Computed values

crystal & system & theory & remark & binding energy (positive if bound) relative to a free H atom and a free F atom (Fermi level at the CBM of amorphous InGaZnO4) [eV] \\
\hline
near-interfacial O vacancy with incorporated hydrogen and fluorine in the all-amorphous SiO₂/InGaZnO₄ heterostructure (model no. 2) & 3.2 Å into the amorphous InGaZnO4 from interface 1 & r2SCAN meta-GGA & one site in one model; not checked against measurements & 8.21 \\